## Eu-substituted polar orthorhombic ZrO2 with Eu on 12.5% of cation sites and 3.12% of the O sites vacant to compensate it, mechanically free, single Zr28Eu4O62 SQS, monodomain, long axis as 1, polarization as 3, sign of P taken from the fluorite reference
PBEsol results
remark: not checked against measurements; a more distorted form of the stress-free polar phase is lower; functionals disagree widely
e33: -1.03 C/m2